When a surface Ge atom (bonded to 4 Ge; 0.8 Å below the surface's top heavy atom; one of 9 alike) of H-terminated Ge(111) (one H per top-layer Ge atom) is calculated with PBEsol ΔSCF on r2SCAN+rVV10 geometries (remark: a 3p hole stands in for the 3d one), the Ge 3d5/2 core ionization energy (vacuum-level reference, calibrated using one measured peak) is 33.89 eV and the Ge 3d5/2 core-level shift with respect to the substrate line is 0.08 eV.